Calculated properties

silicon, zinc-copper pair (Zn_Si–Cuᵢ), charge 0, spin 1/2, about Cs symmetry, nucleus: Si with 4 Si at 2.35 to 2.36 Å, 3.86 Å from the atom with the most spin, mean of 2 alike
functional: hybrid DFT (HSE06)
net spin on the atom (in its Voronoi cell): 0.025 electrons
net s spin on the atom (in its PAW sphere): 0.001 electrons
net p spin on the atom (in its PAW sphere): 0.011 electrons